At the DFT (PBEsol) level, a neutral Se vacancy in PdSeS (P21/c) (24-atom cell) shows an average outward movement of the atoms coordinating the defect site of -0.181 Å and a largest atomic shift in the host crystal of 0.548 Å.
According to DFT (PBEsol), the neutral point defect V(N) in rhombohedral TaHfCN (R3m) (simulation box of 28 atoms) has an average outward movement of the atoms coordinating the defect site of 0.043 Å and a largest atomic shift in the host crystal of 0.053 Å.
At the PBE+D3(BJ) level, a neutral Cl vacancy (2-fold site) in HfCl4 (P-1) (30-atom cell) shows an average outward movement of the atoms coordinating the defect site of -0.042 Å and a largest atomic shift in the host crystal of 0.766 Å.
According to DFT (PBE), the neutral point defect V(As) (next to 6 Ag and 3 Na) in trigonal Ag6Sc3Na3As4P2 (P321) (simulation box of 36 atoms) has an average outward movement of the atoms coordinating the defect site of -0.096 Å and a largest atomic shift in the host crystal of 0.212 Å.